Calculated properties

compound; case; functional; remark; result
otherwise H-passivated Si(001)-2×1 surface with rebonded SB steps; reaction Si3H8(g) → Si2H5* + SiH3* (dissociative adsorption) at the two atoms of the upper terrace's last dimer (bare Si and bare Si), 4.73 nm² cell; rev-vdW-DF2//r²SCAN+rVV10; not checked against measurements; "E_ads before reaction (negative = bound) -0.52 eV; energy of the product relative to the separated reactants -2.47 eV"
a-SiO2 (4.1 OH/nm²); reaction O-H* + SiMe(OMe)3 → O-SiMe(OMe)2* + MeOH (first ligand exchange), 1.45 nm² cell; RPBE//r²SCAN+rVV10; "not checked against measurements; one patch of a glass that a learned potential made"; "adsorption energy E_ads of the reactant (negative = exothermic) 0.13 eV; reaction energy with reactants and products at infinite separation -0.26 eV; energy of the separated products relative to the separated reactants for the best site identified -0.28 eV; ΔE (separated reactants → adsorbed products, before desorption) -0.25 eV; ΔE for desorption of the volatile product -0.01 eV"